binary-encounter-Bethe (BEB) theory on Hartree-Fock orbitals with an ωB97M-V threshold run on gaseous [CuCl]2, name: copper monochloride dimer (remark: not checked against measurements; Hartree-Fock's electronic state may differ from DFT's) finished: electron-impact ionization rate coefficient (Maxwellian electrons, kT = 2 eV) = 2.1e-16 m³/s, electron-impact ionization rate coefficient (Maxwellian electrons, kT = 3 eV) = 1.8e-15 m³/s, electron-impact ionization rate coefficient (Maxwellian electrons, kT = 5 eV) = 1.2e-14 m³/s, electron-impact ionization rate coefficient (Maxwellian electrons, kT = 10 eV) = 6.8e-14 m³/s
binary-encounter-Bethe (BEB) theory on Hartree-Fock orbitals with an ωB97M-V threshold run on gaseous OsO2F2, name: difluorodioxoosmium (remark: not checked against measurements; Hartree-Fock's electronic state may differ from DFT's) finished: electron-impact ionization rate coefficient (Maxwellian electrons, kT = 2 eV) = 4.3e-17 m³/s, electron-impact ionization rate coefficient (Maxwellian electrons, kT = 3 eV) = 4.8e-16 m³/s, electron-impact ionization rate coefficient (Maxwellian electrons, kT = 5 eV) = 4.5e-15 m³/s, electron-impact ionization rate coefficient (Maxwellian electrons, kT = 10 eV) = 3.4e-14 m³/s
binary-encounter-Bethe (BEB) theory on Hartree-Fock orbitals with an ωB97M-V threshold run on gaseous GeHF2, name: difluorogermyl radical (remark: not checked against measurements) finished: electron-impact ionization rate coefficient (Maxwellian electrons, kT = 2 eV) = 6.4e-17 m³/s, electron-impact ionization rate coefficient (Maxwellian electrons, kT = 3 eV) = 5.6e-16 m³/s, electron-impact ionization rate coefficient (Maxwellian electrons, kT = 5 eV) = 4.1e-15 m³/s, electron-impact ionization rate coefficient (Maxwellian electrons, kT = 10 eV) = 2.6e-14 m³/s
binary-encounter-Bethe (BEB) theory on Hartree-Fock orbitals with an ωB97M-V threshold run on gaseous Ru(chd)(CO), name: carbonyl(1,3-cyclohexadiene)ruthenium (remark: not checked against measurements; Hartree-Fock's electronic state may differ from DFT's) finished: electron-impact ionization rate coefficient (Maxwellian electrons, kT = 2 eV) = 1.1e-15 m³/s, electron-impact ionization rate coefficient (Maxwellian electrons, kT = 3 eV) = 6.6e-15 m³/s, electron-impact ionization rate coefficient (Maxwellian electrons, kT = 5 eV) = 3.5e-14 m³/s, electron-impact ionization rate coefficient (Maxwellian electrons, kT = 10 eV) = 1.6e-13 m³/s
binary-encounter-Bethe (BEB) theory on Hartree-Fock orbitals with an ωB97M-V threshold run on gaseous WCl, name: tungsten monochloride (remark: not checked against measurements; its ionization threshold is unsure; Hartree-Fock's electronic state may differ from DFT's) finished: electron-impact ionization rate coefficient (Maxwellian electrons, kT = 2 eV) = 5.9e-16 m³/s, electron-impact ionization rate coefficient (Maxwellian electrons, kT = 3 eV) = 3.8e-15 m³/s, electron-impact ionization rate coefficient (Maxwellian electrons, kT = 5 eV) = 2e-14 m³/s, electron-impact ionization rate coefficient (Maxwellian electrons, kT = 10 eV) = 8.3e-14 m³/s
binary-encounter-Bethe (BEB) theory on Hartree-Fock orbitals with an ωB97M-V threshold run on gaseous EtSH, name: ethanethiol (remark: not checked against measurements) finished: electron-impact ionization rate coefficient (Maxwellian electrons, kT = 2 eV) = 3e-16 m³/s, electron-impact ionization rate coefficient (Maxwellian electrons, kT = 3 eV) = 2.2e-15 m³/s, electron-impact ionization rate coefficient (Maxwellian electrons, kT = 5 eV) = 1.4e-14 m³/s, electron-impact ionization rate coefficient (Maxwellian electrons, kT = 10 eV) = 6.8e-14 m³/s
binary-encounter-Bethe (BEB) theory on Hartree-Fock orbitals with an ωB97M-V threshold run on gaseous SnMe2F, name: fluorodimethyltin (remark: not checked against measurements) finished: electron-impact ionization rate coefficient (Maxwellian electrons, kT = 2 eV) = 3.8e-16 m³/s, electron-impact ionization rate coefficient (Maxwellian electrons, kT = 3 eV) = 2.4e-15 m³/s, electron-impact ionization rate coefficient (Maxwellian electrons, kT = 5 eV) = 1.4e-14 m³/s, electron-impact ionization rate coefficient (Maxwellian electrons, kT = 10 eV) = 7e-14 m³/s
binary-encounter-Bethe (BEB) theory on Hartree-Fock orbitals with an ωB97M-V threshold run on gaseous RhI3, name: rhodium triiodide (remark: not checked against measurements; Hartree-Fock's electronic state may differ from DFT's; a ground state's spin is unsure) finished: electron-impact ionization rate coefficient (Maxwellian electrons, kT = 2 eV) = 1.1e-15 m³/s, electron-impact ionization rate coefficient (Maxwellian electrons, kT = 3 eV) = 7.4e-15 m³/s, electron-impact ionization rate coefficient (Maxwellian electrons, kT = 5 eV) = 4e-14 m³/s, electron-impact ionization rate coefficient (Maxwellian electrons, kT = 10 eV) = 1.7e-13 m³/s
binary-encounter-Bethe (BEB) theory on Hartree-Fock orbitals with an ωB97M-V threshold run on gaseous MgF(NH2), name: amidofluoromagnesium (remark: not checked against measurements) finished: electron-impact ionization rate coefficient (Maxwellian electrons, kT = 2 eV) = 1.9e-16 m³/s, electron-impact ionization rate coefficient (Maxwellian electrons, kT = 3 eV) = 1.3e-15 m³/s, electron-impact ionization rate coefficient (Maxwellian electrons, kT = 5 eV) = 8.1e-15 m³/s, electron-impact ionization rate coefficient (Maxwellian electrons, kT = 10 eV) = 4.1e-14 m³/s
binary-encounter-Bethe (BEB) theory on Hartree-Fock orbitals with an ωB97M-V threshold run on gaseous PH2(SiMe3), name: (trimethylsilyl)phosphine (remark: not checked against measurements) finished: electron-impact ionization rate coefficient (Maxwellian electrons, kT = 2 eV) = 4.6e-16 m³/s, electron-impact ionization rate coefficient (Maxwellian electrons, kT = 3 eV) = 3.6e-15 m³/s, electron-impact ionization rate coefficient (Maxwellian electrons, kT = 5 eV) = 2.3e-14 m³/s, electron-impact ionization rate coefficient (Maxwellian electrons, kT = 10 eV) = 1.2e-13 m³/s
binary-encounter-Bethe (BEB) theory on Hartree-Fock orbitals with an ωB97M-V threshold run on gaseous MoCp2(OMe), name: bis(cyclopentadienyl)(methoxo)molybdenum (remark: not checked against measurements; Hartree-Fock's electronic state may differ from DFT's) finished: electron-impact ionization rate coefficient (Maxwellian electrons, kT = 2 eV) = 1.7e-15 m³/s, electron-impact ionization rate coefficient (Maxwellian electrons, kT = 3 eV) = 9.7e-15 m³/s, electron-impact ionization rate coefficient (Maxwellian electrons, kT = 5 eV) = 4.9e-14 m³/s, electron-impact ionization rate coefficient (Maxwellian electrons, kT = 10 eV) = 2.3e-13 m³/s
binary-encounter-Bethe (BEB) theory on Hartree-Fock orbitals with an ωB97M-V threshold run on gaseous ZrCl4, name: zirconium tetrachloride (remark: not checked against measurements; Hartree-Fock's electronic state may differ from DFT's) finished: electron-impact ionization rate coefficient (Maxwellian electrons, kT = 2 eV) = 1.9e-16 m³/s, electron-impact ionization rate coefficient (Maxwellian electrons, kT = 3 eV) = 2.2e-15 m³/s, electron-impact ionization rate coefficient (Maxwellian electrons, kT = 5 eV) = 1.8e-14 m³/s, electron-impact ionization rate coefficient (Maxwellian electrons, kT = 10 eV) = 1e-13 m³/s
binary-encounter-Bethe (BEB) theory on Hartree-Fock orbitals with an ωB97M-V threshold run on gaseous W(CO)5(NCMe), name: (acetonitrile)pentacarbonyltungsten (remark: not checked against measurements; its ionization threshold is unsure; Hartree-Fock's electronic state may differ from DFT's) finished: electron-impact ionization rate coefficient (Maxwellian electrons, kT = 2 eV) = 1.9e-15 m³/s, electron-impact ionization rate coefficient (Maxwellian electrons, kT = 3 eV) = 8.9e-15 m³/s, electron-impact ionization rate coefficient (Maxwellian electrons, kT = 5 eV) = 4e-14 m³/s, electron-impact ionization rate coefficient (Maxwellian electrons, kT = 10 eV) = 1.7e-13 m³/s
binary-encounter-Bethe (BEB) theory on Hartree-Fock orbitals with an ωB97M-V threshold run on gaseous InH(OEt), name: ethoxohydridoindium (remark: not checked against measurements) finished: electron-impact ionization rate coefficient (Maxwellian electrons, kT = 2 eV) = 4.4e-16 m³/s, electron-impact ionization rate coefficient (Maxwellian electrons, kT = 3 eV) = 2.8e-15 m³/s, electron-impact ionization rate coefficient (Maxwellian electrons, kT = 5 eV) = 1.6e-14 m³/s, electron-impact ionization rate coefficient (Maxwellian electrons, kT = 10 eV) = 7.8e-14 m³/s
binary-encounter-Bethe (BEB) theory on Hartree-Fock orbitals with an ωB97M-V threshold run on gaseous InMe2(OH), name: hydroxodimethylindium (remark: not checked against measurements) finished: electron-impact ionization rate coefficient (Maxwellian electrons, kT = 2 eV) = 2.3e-16 m³/s, electron-impact ionization rate coefficient (Maxwellian electrons, kT = 3 eV) = 2e-15 m³/s, electron-impact ionization rate coefficient (Maxwellian electrons, kT = 5 eV) = 1.4e-14 m³/s, electron-impact ionization rate coefficient (Maxwellian electrons, kT = 10 eV) = 7.4e-14 m³/s
binary-encounter-Bethe (BEB) theory on Hartree-Fock orbitals with an ωB97M-V threshold run on gaseous NbFCl2, name: dichlorofluoroniobium (remark: not checked against measurements; Hartree-Fock's electronic state may differ from DFT's) finished: electron-impact ionization rate coefficient (Maxwellian electrons, kT = 2 eV) = 2.5e-16 m³/s, electron-impact ionization rate coefficient (Maxwellian electrons, kT = 3 eV) = 2e-15 m³/s, electron-impact ionization rate coefficient (Maxwellian electrons, kT = 5 eV) = 1.4e-14 m³/s, electron-impact ionization rate coefficient (Maxwellian electrons, kT = 10 eV) = 7.4e-14 m³/s
binary-encounter-Bethe (BEB) theory on Hartree-Fock orbitals with an ωB97M-V threshold run on gaseous Nb(vinyl)F4, name: tetrafluoro(vinyl)niobium (remark: not checked against measurements; Hartree-Fock's electronic state may differ from DFT's) finished: electron-impact ionization rate coefficient (Maxwellian electrons, kT = 2 eV) = 8.9e-17 m³/s, electron-impact ionization rate coefficient (Maxwellian electrons, kT = 3 eV) = 9.1e-16 m³/s, electron-impact ionization rate coefficient (Maxwellian electrons, kT = 5 eV) = 7.7e-15 m³/s, electron-impact ionization rate coefficient (Maxwellian electrons, kT = 10 eV) = 5.2e-14 m³/s
binary-encounter-Bethe (BEB) theory on Hartree-Fock orbitals with an ωB97M-V threshold run on gaseous HfCl2(OEt), name: dichloro(ethoxo)hafnium (remark: not checked against measurements; Hartree-Fock's electronic state may differ from DFT's) finished: electron-impact ionization rate coefficient (Maxwellian electrons, kT = 2 eV) = 5.8e-16 m³/s, electron-impact ionization rate coefficient (Maxwellian electrons, kT = 3 eV) = 3.7e-15 m³/s, electron-impact ionization rate coefficient (Maxwellian electrons, kT = 5 eV) = 2.3e-14 m³/s, electron-impact ionization rate coefficient (Maxwellian electrons, kT = 10 eV) = 1.2e-13 m³/s
binary-encounter-Bethe (BEB) theory on Hartree-Fock orbitals with an ωB97M-V threshold run on gaseous LaCl2(OMe), name: dichloro(methoxo)lanthanum (remark: not checked against measurements; Hartree-Fock's electronic state may differ from DFT's) finished: electron-impact ionization rate coefficient (Maxwellian electrons, kT = 2 eV) = 3.3e-16 m³/s, electron-impact ionization rate coefficient (Maxwellian electrons, kT = 3 eV) = 3.1e-15 m³/s, electron-impact ionization rate coefficient (Maxwellian electrons, kT = 5 eV) = 2.1e-14 m³/s, electron-impact ionization rate coefficient (Maxwellian electrons, kT = 10 eV) = 1.1e-13 m³/s
binary-encounter-Bethe (BEB) theory on Hartree-Fock orbitals with an ωB97M-V threshold run on gaseous ZrCl4(NH3), name: amminetetrachlorozirconium (remark: not checked against measurements; Hartree-Fock's electronic state may differ from DFT's) finished: electron-impact ionization rate coefficient (Maxwellian electrons, kT = 2 eV) = 2.8e-16 m³/s, electron-impact ionization rate coefficient (Maxwellian electrons, kT = 3 eV) = 3e-15 m³/s, electron-impact ionization rate coefficient (Maxwellian electrons, kT = 5 eV) = 2.3e-14 m³/s, electron-impact ionization rate coefficient (Maxwellian electrons, kT = 10 eV) = 1.3e-13 m³/s
binary-encounter-Bethe (BEB) theory on Hartree-Fock orbitals with an ωB97M-V threshold run on gaseous W(OH), name: hydroxotungsten (remark: not checked against measurements; Hartree-Fock's electronic state may differ from DFT's; a ground state's spin is unsure) finished: electron-impact ionization rate coefficient (Maxwellian electrons, kT = 2 eV) = 7.7e-16 m³/s, electron-impact ionization rate coefficient (Maxwellian electrons, kT = 3 eV) = 4e-15 m³/s, electron-impact ionization rate coefficient (Maxwellian electrons, kT = 5 eV) = 1.8e-14 m³/s, electron-impact ionization rate coefficient (Maxwellian electrons, kT = 10 eV) = 6.9e-14 m³/s
binary-encounter-Bethe (BEB) theory on Hartree-Fock orbitals with an ωB97M-V threshold run on gaseous InF3, name: indium trifluoride (remark: not checked against measurements) finished: electron-impact ionization rate coefficient (Maxwellian electrons, kT = 2 eV) = 1.5e-17 m³/s, electron-impact ionization rate coefficient (Maxwellian electrons, kT = 3 eV) = 2.5e-16 m³/s, electron-impact ionization rate coefficient (Maxwellian electrons, kT = 5 eV) = 3e-15 m³/s, electron-impact ionization rate coefficient (Maxwellian electrons, kT = 10 eV) = 2.5e-14 m³/s
binary-encounter-Bethe (BEB) theory on Hartree-Fock orbitals with an ωB97M-V threshold run on gaseous GePhCl3, name: trichloro(phenyl)germane (remark: not checked against measurements) finished: electron-impact ionization rate coefficient (Maxwellian electrons, kT = 2 eV) = 4.5e-16 m³/s, electron-impact ionization rate coefficient (Maxwellian electrons, kT = 3 eV) = 4e-15 m³/s, electron-impact ionization rate coefficient (Maxwellian electrons, kT = 5 eV) = 2.8e-14 m³/s, electron-impact ionization rate coefficient (Maxwellian electrons, kT = 10 eV) = 1.5e-13 m³/s
binary-encounter-Bethe (BEB) theory on Hartree-Fock orbitals with an ωB97M-V threshold run on gaseous MeNHNH2, name: methylhydrazine (remark: not checked against measurements) finished: electron-impact ionization rate coefficient (Maxwellian electrons, kT = 2 eV) = 2e-16 m³/s, electron-impact ionization rate coefficient (Maxwellian electrons, kT = 3 eV) = 1.5e-15 m³/s, electron-impact ionization rate coefficient (Maxwellian electrons, kT = 5 eV) = 9.4e-15 m³/s, electron-impact ionization rate coefficient (Maxwellian electrons, kT = 10 eV) = 5e-14 m³/s
binary-encounter-Bethe (BEB) theory on Hartree-Fock orbitals with an ωB97M-V threshold run on gaseous AlEt, name: ethylaluminium (remark: not checked against measurements) finished: electron-impact ionization rate coefficient (Maxwellian electrons, kT = 2 eV) = 1e-15 m³/s, electron-impact ionization rate coefficient (Maxwellian electrons, kT = 3 eV) = 5.2e-15 m³/s, electron-impact ionization rate coefficient (Maxwellian electrons, kT = 5 eV) = 2.3e-14 m³/s, electron-impact ionization rate coefficient (Maxwellian electrons, kT = 10 eV) = 8.9e-14 m³/s
binary-encounter-Bethe (BEB) theory on Hartree-Fock orbitals with an ωB97M-V threshold run on gaseous In(NEtMe)3, name: tris(ethylmethylamido)indium (remark: not checked against measurements) finished: electron-impact ionization rate coefficient (Maxwellian electrons, kT = 2 eV) = 1.2e-15 m³/s, electron-impact ionization rate coefficient (Maxwellian electrons, kT = 3 eV) = 7.6e-15 m³/s, electron-impact ionization rate coefficient (Maxwellian electrons, kT = 5 eV) = 4.5e-14 m³/s, electron-impact ionization rate coefficient (Maxwellian electrons, kT = 10 eV) = 2.3e-13 m³/s
binary-encounter-Bethe (BEB) theory on Hartree-Fock orbitals with an ωB97M-V threshold run on gaseous TeCl(NHMe), name: chloro(methylamido)tellurium (remark: not checked against measurements) finished: electron-impact ionization rate coefficient (Maxwellian electrons, kT = 2 eV) = 6.2e-16 m³/s, electron-impact ionization rate coefficient (Maxwellian electrons, kT = 3 eV) = 4e-15 m³/s, electron-impact ionization rate coefficient (Maxwellian electrons, kT = 5 eV) = 2.2e-14 m³/s, electron-impact ionization rate coefficient (Maxwellian electrons, kT = 10 eV) = 1e-13 m³/s
binary-encounter-Bethe (BEB) theory on Hartree-Fock orbitals with an ωB97M-V threshold run on gaseous GaEtCl2, name: dichloro(ethyl)gallium (remark: not checked against measurements) finished: electron-impact ionization rate coefficient (Maxwellian electrons, kT = 2 eV) = 2.1e-16 m³/s, electron-impact ionization rate coefficient (Maxwellian electrons, kT = 3 eV) = 2.1e-15 m³/s, electron-impact ionization rate coefficient (Maxwellian electrons, kT = 5 eV) = 1.6e-14 m³/s, electron-impact ionization rate coefficient (Maxwellian electrons, kT = 10 eV) = 9.3e-14 m³/s
binary-encounter-Bethe (BEB) theory on Hartree-Fock orbitals with an ωB97M-V threshold run on gaseous SnEt2Cl2, name: dichlorodiethyltin (remark: not checked against measurements) finished: electron-impact ionization rate coefficient (Maxwellian electrons, kT = 2 eV) = 3.5e-16 m³/s, electron-impact ionization rate coefficient (Maxwellian electrons, kT = 3 eV) = 3.4e-15 m³/s, electron-impact ionization rate coefficient (Maxwellian electrons, kT = 5 eV) = 2.5e-14 m³/s, electron-impact ionization rate coefficient (Maxwellian electrons, kT = 10 eV) = 1.4e-13 m³/s
binary-encounter-Bethe (BEB) theory on Hartree-Fock orbitals with an ωB97M-V threshold run on gaseous SiF2I2, name: difluorodiiodosilane (remark: not checked against measurements) finished: electron-impact ionization rate coefficient (Maxwellian electrons, kT = 2 eV) = 4.2e-16 m³/s, electron-impact ionization rate coefficient (Maxwellian electrons, kT = 3 eV) = 3.4e-15 m³/s, electron-impact ionization rate coefficient (Maxwellian electrons, kT = 5 eV) = 2.1e-14 m³/s, electron-impact ionization rate coefficient (Maxwellian electrons, kT = 10 eV) = 1e-13 m³/s
binary-encounter-Bethe (BEB) theory on Hartree-Fock orbitals with an ωB97M-V threshold run on gaseous SnMeI, name: iodo(methyl)tin (remark: not checked against measurements) finished: electron-impact ionization rate coefficient (Maxwellian electrons, kT = 2 eV) = 9.1e-16 m³/s, electron-impact ionization rate coefficient (Maxwellian electrons, kT = 3 eV) = 5.8e-15 m³/s, electron-impact ionization rate coefficient (Maxwellian electrons, kT = 5 eV) = 2.9e-14 m³/s, electron-impact ionization rate coefficient (Maxwellian electrons, kT = 10 eV) = 1.2e-13 m³/s
binary-encounter-Bethe (BEB) theory on Hartree-Fock orbitals with an ωB97M-V threshold run on gaseous B2Cl4, name: diboron tetrachloride (remark: not checked against measurements) finished: electron-impact ionization rate coefficient (Maxwellian electrons, kT = 2 eV) = 1.9e-16 m³/s, electron-impact ionization rate coefficient (Maxwellian electrons, kT = 3 eV) = 2.1e-15 m³/s, electron-impact ionization rate coefficient (Maxwellian electrons, kT = 5 eV) = 1.6e-14 m³/s, electron-impact ionization rate coefficient (Maxwellian electrons, kT = 10 eV) = 9.6e-14 m³/s